Compound & System & Theory & Remark & Segregation energy from the fifth atomic layer to the top atomic layer (a covered site) (negative if favourable) [eV] & Segregation energy from the fifth atomic layer to the top atomic layer (a threefold site) (negative if favourable) [eV] & Third-layer segregation energy relative to the fifth layer, negative if favourable [eV] \\
\hline
AlN(0001) covered with H & neutral Y atom on Al's site, H on 75% of the outermost-layer atoms, 1.00 nm² cell & rev-vdW-DF2//r²SCAN+rVV10 & r2SCAN+rVV10 missed its lab check; includes a rearrangement of the surface & -2.55 & -2.53 & 0.05 \\